Simulation summary

1. thermal ALD of Mo on Mo(110) from MoOCl4, then SiH(CH3)3, doses: 10 Pa for 2 s then 100 Pa for 10 s, with 5 s purges: a mean-field microkinetic model on optB88-vdW//rev-vdW-DF2 (worse than guessing on published processes) (remark: this model missed its lab check; some by-products' volatility is assumed; saturation is unsure, as dense layers rebuild the surface; no growth of Mo, with solid MoO2 favoured; that may be false, as this functional puts deposition too far uphill) net Mo gain per ALD cycle at a substrate temperature of 300 °C 0.00 atoms/nm²
2. ZrSSe (S-Zr-Se from the top) on ZrS₂ in the AbC BcA stacking, registry given bottom first, anions in caps, strained to a shared lattice constant a: rev-vdW-DF2 (remark: not checked against measurements) dipole potential step (upper vacuum relative to lower vacuum) 59.6 mV, rigid-layer shear (C) mode frequency 11.5 cm-1, layer-breathing mode (LBM) frequency for rigid layers 36.4 cm-1
3. MoCo2B4 [Immm], averaged over orientations, single crystal with fully diffuse surfaces: PBEsol + a Boltzmann size-effect model (remark: not checked against measurements; its bulk resistivity comes from a calculation that missed its lab check) square-wire resistivity at 295 K and 5 nm linewidth 42.9 μΩ cm, square-wire resistivity at 295 K and 10 nm linewidth 27.0 μΩ cm, square-wire resistivity at 295 K and 20 nm linewidth 18.8 μΩ cm, square-wire resistivity at 295 K and 50 nm linewidth 13.9 μΩ cm
4. WN (tungsten mononitride) [Pm-3m, No. 221], Zrᵢ center: RPBE on r²SCAN geometries (remark: not checked against measurements) Zr defect formation energy (reference: elemental bulk Zr) -0.98 eV
5. bilayer of GaSe-type GaInSe2 (Se-Ga-In-Se from the bottom) in AbbA CaaC stacking, site letters run upward through the stack, cations lowercase and anions uppercase: HSE06-D3(BJ) on r²SCAN+rVV10 geometries (remark: not checked against measurements; sensitive to the layer spacing, which this method didn't relax) ΔE vs. AbbA BccB stacking 4.73 meV per unit cell
6. 4H-silicon carbide, complex formed by a Si-on-C antisite and Si-site vanadium, 4H polytype, charge -1, C3v symmetry, atom: the defect's Si, with 3 Si and 1 V as neighbours: RPBE at r²SCAN's lattice Einstein wavenumber ν̃_E in the stiffest direction with the remaining atoms held fixed 472 cm-1
7. NiSi (nickel monosilicide) [Pnma, No. 62], Br hopping between interstitial positions, kick-out configuration with Br in place of Si at the energy minimum, transport along the fastest axis [010]: PBEsol + harmonic transition-state theory on rescaled r²SCAN geometries and vibrations (remark: not checked against measurements; the small cell strains the interstitial, raising its energy; the small cell strains the saddle, raising its energy; one saddle of the network is mostly a move of host atoms, with an assumed prefactor; most of the impurity would be trapped at vacancies, so a measured diffusivity would be lower; reaching this path from the most stable site may cost more) log₁₀ D (D in m²/s) at 100 °C -34.7, log₁₀ D (D in m²/s) at 400 °C -22.3, log₁₀ D (D in m²/s) at 800 °C -16.5, diffusion activation energy Q (from the slope of the Arrhenius plot at 400 °C) 2.07 eV, log10 of the diffusion pre-exponential factor D0 (m²/s) at 400 °C -6.8
8. initially bare Nb(110), after adsorbing 6.5 H per nm², reaction 1/2 H2(g) → H(surface), 0.92 nm² cell: rev-vdW-DF2//r²SCAN+rVV10 (remark: r2SCAN+rVV10 missed its lab check) mean energy of reaction for building up this coverage from zero -0.96 eV, coverage-averaged reaction energy, 4.3 nm⁻² → this coverage -0.98 eV
9. gaseous Mg(OAc)2, name: bis(acetato)magnesium: CCSD(T)//ωB97X-D3(BJ) (remark: not checked against measurements) first vertical ionization energy 11.20 eV, adiabatic ionisation potential (AIP) for forming the rearranged cation 10.07 eV
10. pristine fcc Cu, tension normal to (551) at 0 K, lateral lattice fixed, no shear, smallest cell so no slip is possible, tensile stress positive: RPBE σn at ε = 31.5% 16.6 GPa, σn at ε = 33% 16.6 GPa, σn at ε = 36% 16.5 GPa, σn at ε = 39% 16.3 GPa
11. H_O-doped TiO₂ anatase (I41/amd) at 3.12% O-site occupancy (1.8×10^21 cm^-3), periodically doped with neutral impurities, r2SCAN cell parameters from before doping, excluding SOC: r²SCAN (remark: not checked against measurements) shift of the lowest VBM sublevel (doped − undoped) -0.138 eV, spectral weight carried by the lowest component of the split valence band maximum 7 %, doping-induced shift of the second-lowest sublevel of the split valence band edge -0.081 eV, share of the valence-band-edge spectral weight in the second-lowest split level 76 %
12. atomic Pt adsorbate on Si-terminated PtSi(011), indexed with b < a < c, with a preadsorbed Si density of 15.8 per nm², slab cell with a surface area of 1.58 nm²: rev-vdW-DF2 (remark: this method missed its lab check on clean surfaces; the surface itself rearranges; the search may have missed a lower arrangement of the layer) ΔE_form vs. Pt(s) -0.92 eV, ΔE_ads relative to the clean surface (positive = weaker adsorption) -1.43 eV
13. reaction cyclo[CH2CH2CH2CH2CH]* → cyclo[CH2CH2CH2CHCH]* + H* on Mo/N-terminated β-Mo2N(001): rev-vdW-DF2 TS C···H distance (bond cleavage) 1.57 Å, magnitude of the TS imaginary frequency with the slab atoms held fixed 910 cm-1, total net Bader charge of the adsorbed species in the TS geometry -0.58 e, zero-point vibrational energy correction to the forward reaction barrier -0.12 eV
14. interstitial H near the interface of Al2O3 on Ge(001), 2.2 Å into the Ge from interface 2, the lower (001) face of Ge against Al2O3, bonded to 1 O at charge +1, bonded to 1 Ge at charge -1, Fermi level at the VBM of Ge, against H2 molecules: HISS (remark: one site in one model; not checked against measurements) defect formation energy E_f for q = 0 1.25 eV, defect formation energy E_f for q = -1 1.76 eV
15. an isolated pair of neutral Lu and Hg atoms, lowest electronic state found, relative to the separate atoms: scalar-relativistic PBE0 (remark: not checked against measurements) two-body interaction energy at 0.45 Å separation 7528.2 eV, two-body interaction energy at 0.5 Å separation 5299.4 eV, two-body interaction energy at 0.6 Å separation 2686.3 eV, two-body interaction energy at 0.7 Å separation 1473.0 eV, two-body interaction energy at 0.8 Å separation 845.1 eV, two-body interaction energy at 0.9 Å separation 501.3 eV
16. amorphous SiO₂ sandwiched between two Pt(111) electrodes, model's 36 Si atoms bonded to four O in the amorphous SiO2 in a stack: PBEsol on r²SCAN geometries (remark: atoms' shifts narrowly missed their lab check; one small model of the interface; the stack has a lower, rebuilt form; the shift's zero is unsure by a few tenths of an eV; the frozen core made Si's shifts 12% too large in test molecules) Si 2p ΔBE (initial state, mean) vs. the a-SiO₂ average at 3–5.5 Å from the metal -0.01 eV, minimum initial-state ΔEB(Si 2p) relative to the mean EB at 3–5.5 Å from the metal in amorphous SiO₂ -0.59 eV, maximum initial-state ΔEB(Si 2p) relative to the mean EB at 3–5.5 Å from the metal in amorphous SiO₂ 0.27 eV
17. a-InGaZnO (In:Ga:Zn = 5:1:6), O atom (neighbours Zn at 2.00 Å (which has 4 O), Zn at 2.02 Å (4 O), In at 2.20 Å (6 O), In at 2.50 Å (5 O)), pristine, quenched model 6, 1 eV broadening, energies calibrated against the measured ZnO peak: r²SCAN with a full core hole (remark: not checked against measurements; a learned potential made the glass) O K-edge σ_abs at peak 1 of 3 1.08 Mb, oxygen K-edge photoabsorption cross section at peak 2 of 3 0.64 Mb, O K-edge NEXAFS cross section at the 3rd of 3 maxima 0.43 Mb
18. single interstitial Mg atom in a-Na₂Si₂O₅, in the 0 charge state, mean over the most stable site of each cell: DD-PBE0 on r²SCAN geometries (remark: not checked against measurements; a learned potential made the glass) E_sol vs. isolated Mg atom -1.47 eV
19. amorphous In-Ga-Zn oxide (In:Ga:Zn = 4:1:1), In atom (bonded to 5 O; 3.96 Å from the defect) at interstitial H (charge -1; as a hydroxyl; nearest metals In at 2.5 Å, In at 2.7 Å, In at 2.8 Å, In at 3.2 Å and In at 3.3 Å): r²SCAN (remark: not checked against measurements; a learned potential made the glass; metals trap two of the electrons, and in HSE06 such forms are almost never as stable as charge +1; includes a lasting rearrangement of the glass; without the cell's charged background, about 0.2 eV higher per unit of positive charge; with the core hole its sign may differ) ΔEB(In 1s, initial state) with respect to the pristine-film In average -0.07 eV, initial-state ΔBE(In 1s) vs. the same atom without the defect 0.05 eV
20. (2×1) Si₀.₅Ge₀.₅(100) with one fluorine atom chemisorbed on each atom of the surface dimers, etch step (*Si)GeF3 + HF(g) → *SiH + GeF4(g) (HF breaking the last Ge-Si back bond; once the site has reacted with 2 F2), at the Ge that starts bonded to F at 1.70, F at 1.76, F at 1.76, F at 2.27 and Si at 2.37 Å, whose 2.37 Å bond breaks, 1.22 nm² cell: r²SCAN+rVV10 (remark: one random arrangement of the alloy) Ge-F distance at the transition state (a bond that the reaction forms) 1.91 Å, Si-H distance at the transition state (a bond that the reaction forms) 1.81 Å, scissile F–H bond length in the transition structure 1.20 Å, scissile Ge–Si bond length in the transition structure 2.78 Å, lower limit on the imaginary-mode frequency νi at the saddle point 1013 cm-1
21. low-cristobalite SiO₂(101) (single-silanol coverage: 4.9 nm⁻²), band of the O-H stretch of hydrogen-bonded OH bonded to Si (one mode per cell) at the reacting site before the step O-HfCl3* + glycol → O-HfCl2(OCH2CH2OH)* + HCl (earlier: HfCl4 binds at O-H and loses Cl as HCl), 1.6 nm² per periodic cell: rev-vdW-DF2 average bond length for the stretching mode 0.981 Å
22. NbAs (niobium arsenide) [I4₁md, No. 109], substrate-free layer, 1.13 nm thick, parallel to the (112) plane, 10-atomic-layer slab, asymmetric termination, ordered F adsorption on the Nb-terminated top side at a coverage of 3.2 × 10¹⁴ atoms/cm²: r²SCAN (remark: magnetic here, unlike the bulk, perhaps spuriously) perpendicular offset Δz of F above the highest-lying atom of the film 1.38 Å, smallest F adatom–Nb nearest-neighbour separation 2.16 Å
23. a-InGaZnO (In:Ga:Zn = 1:4:1), O atom (bonded to 3 Ga; 2.74 Å from the defect) at interstitial H (charge -1; as a hydroxyl; nearest metals Ga at 2.5 Å, Ga at 2.6 Å, In at 2.8 Å, Ga at 2.8 Å and Ga at 3.6 Å): HSE06 on r²SCAN geometries (remark: such values missed their lab check; a learned potential made the glass; metals trap two of the electrons, and in HSE06 such forms are almost never as stable as charge +1) C_Q(¹⁷O) 5.28 MHz
24. Ru substituting for Co at the coincidence interface of Si-terminated CoSi2(111) with two sheets of graphene, one solute atom per 1.10 nm², matched at 3:7 surface cells, rotated by 10.9°, graphene strained by 0.1% and 0.1%: rev-vdW-DF2 (remark: not checked against measurements; an idealized interface, with no sites tried inside the graphene) ΔE_seg for the lowest-energy segregation site, bulk CoSi₂ substitutional reference (negative = attractive) -0.41 eV